Relaxed structures from a DFT study of the C40 TaSi2(0001) / 7 atomic planes of Ta-terminated rock-salt TaN(111) / C40 TaSi2(0001) junction

They can include metastable forms and reference structures, such as a clean host or a free molecule. Learned potentials proposed many of the starting structures, and made any amorphous part.

One of the parted halves (30 Si and 15 Ta atoms), relaxed in r2SCAN with the first 18 atoms held:
45
Lattice="8.2573 0 0 -4.1287 7.1511 0 0 0 43" pbc="T T F"
Si 0.756 1.192 6.5
Si 3.373 1.192 6.5
Ta 6.193 1.192 6.5
Si -0.756 3.576 6.5
Ta 2.064 3.576 6.5
Si 4.884 3.576 6.5
Ta -2.064 5.959 6.5
Si 0.756 5.959 6.5
Si 3.373 5.959 6.5
Ta 4.129 0 8.687
Si 1.41 0.058 8.687
Si 2.719 2.325 8.687
Ta 0 2.384 8.687
Si 5.539 2.442 8.687
Si -1.41 4.709 8.687
Si 1.41 4.826 8.687
Ta 4.129 4.767 8.687
Si 2.719 7.093 8.687
Si 2.728 0.053 10.881
Si 1.402 2.329 10.881
Si -1.402 2.436 10.882
Ta 4.129 2.384 10.881
Si 5.531 4.714 10.881
Ta 0 4.766 10.882
Si 2.727 4.821 10.881
Si 1.402 7.097 10.882
Ta -4.128 7.15 10.88
Si 0.771 1.191 13.089
Si 3.36 1.19 13.09
Ta 6.193 1.19 13.062
Si -0.769 3.574 13.093
Ta 2.065 3.574 13.058
Si 4.901 3.576 13.09
Ta -2.061 5.959 13.06
Si 0.771 5.958 13.094
Si 3.359 5.957 13.088
Ta 4.131 0.002 15.176
Ta 0 2.377 15.176
Ta 4.131 4.768 15.174
Si 6.917 0.035 15.346
Si 2.799 2.428 15.343
Si 5.484 2.35 15.35
Si -2.799 7.105 15.345
Si 1.351 4.715 15.352
Si -1.354 4.81 15.353

One of the parted halves (21 N, 30 Si and 43 Ta atoms), relaxed in r2SCAN with the first 18 atoms held:
94
Lattice="8.2573 0 0 -4.1287 7.1511 0 0 0 43" pbc="T T F"
Si 2.018 1.756 34.134
Ta 4.736 1.814 34.134
Si -0.802 1.873 34.134
Si -2.111 4.14 34.134
Ta 0.608 4.198 34.134
Si 3.326 4.256 34.134
Si 2.018 6.523 34.134
Ta -3.521 6.582 34.134
Si -0.802 6.64 34.134
Si 1.363 0.622 36.321
Si 3.981 0.622 36.321
Ta 6.801 0.622 36.321
Si -0.148 3.006 36.321
Ta 2.672 3.006 36.321
Si 5.492 3.006 36.321
Ta -1.457 5.39 36.321
Si 1.363 5.39 36.321
Si 3.981 5.39 36.321
Ta 0.156 1.358 17.627
Ta 5.471 2.408 17.64
Ta 1.917 6.445 17.643
Ta 3.027 0.336 17.693
Ta -0.42 4.499 17.746
Ta 4.879 5.423 17.707
Ta 2.497 3.401 17.799
N 1.192 0.056 18.907
N 6.593 1.022 18.899
N 3.858 1.911 18.863
N 0.547 2.98 18.895
N -2.174 3.956 18.899
N 3.131 5.356 18.943
N 0.246 6.322 18.918
Ta 1.986 1.777 19.998
Ta 4.196 3.771 19.966
Ta 1.315 4.729 19.978
Ta -1.629 5.796 19.954
Ta 4.916 0.763 20.338
Ta -1.086 2.613 20.277
Ta 3.637 6.99 20.321
N 2.967 0.322 21.281
N 4.879 5.429 21.253
N 2.512 3.475 21.43
N -0.414 4.466 21.374
N 1.843 6.318 21.428
N 0.37 1.518 21.49
N 5.414 2.656 21.469
Ta 6.655 1.073 22.542
Ta 3.794 1.912 22.609
Ta -2.219 4.33 22.747
Ta 3.234 5.262 22.734
Ta 0.028 6.256 22.701
Ta -2.8 7.091 22.672
Ta 0.758 3.169 22.849
N 1.955 1.733 23.859
N -0.991 2.741 23.89
N 4.253 3.683 23.876
N 1.375 4.972 23.903
N 4.951 0.726 23.999
N 3.654 6.991 24.003
N -1.641 6.092 24.129
Ta 5.569 2.513 25.139
Ta -0.485 4.581 25.071
Ta 2.467 3.518 25.178
Ta 4.849 5.464 25.157
Ta 0.251 1.438 25.301
Ta 1.927 6.563 25.331
Ta 3.105 0.59 25.396
Si -2.137 4.225 27.3
Si 1.946 1.872 27.425
Si 3.412 4.344 27.42
Si -0.957 1.855 27.505
Si -0.646 6.402 27.458
Ta 4.624 1.779 27.592
Ta 0.692 4.154 27.567
Ta -3.568 6.686 27.589
Si 1.955 6.535 27.804
Si 1.373 0.635 29.741
Si -0.179 3.007 29.716
Ta 2.692 3.003 29.725
Si 5.491 3.003 29.736
Ta -1.474 5.378 29.708
Si 3.976 0.614 29.767
Ta 6.817 0.648 29.811
Si 1.373 5.326 29.814
Si 3.987 5.411 29.756
Ta 0.606 1.811 31.938
Si 3.324 1.769 31.936
Si -0.798 4.152 31.929
Ta 4.738 4.201 31.945
Si -2.113 6.625 31.926
Ta 0.605 6.577 31.945
Si 6.135 1.885 31.961
Si 2.028 4.221 31.956
Si 3.33 6.519 31.96
